Simulation summary

Compound & Space group & Case & Method & Result \\
\hline
Co1 La1 Ni1 P2 & I-4m2, #119 & (100)-oriented surface, 5.7-Å-thick slab & BEEF-vdW & work function 3.7 eV \\
Mo8 Ta1 Ti3 & Immm, #71 & (001)-oriented surface, 9.5-Å-thick slab & r2SCAN+SOC & work function 4.1 eV \\
Gd6BiO12 & R-3 & neutral O interstitial, 38-atom cell & HISS & cell spin magnetic moment 82 μB; maximum local spin moment 6.916 μB \\
Cu3 Ni1 Ru2 W2 & Fmmm, #69 & - & MACE-MPA-0 (machine-learned potential) & B0 250 GPa \\
As3 Ba2 P3 & Cm, #8 & - & B3PW91 & ΔH_mix relative to BaP3 (C2/m) and BaAs3 (C2/m) 37.15 meV per atom \\
Ag8 Ni1 & I4/mmm, #139 & - & EAM (force field) & lowest Γ-point phonon frequency excluding acoustic modes (imaginary reported as negative) 85.40 1/cm \\
Ag1 Au1 Sc1 & - & (100) thin film, about 9 Å thick, with zinc in place of the outermost silver & HSE & calculated band gap Eg 0.0 eV \\
Sb3 Se4 & R-3m, #166 & point defect Br(Se) (3-fold site), substituted fraction x = 1/16 & BEEF-vdW & average DOS within approximately ±0.4 eV of the Fermi level 0.457 states/eV per atom \\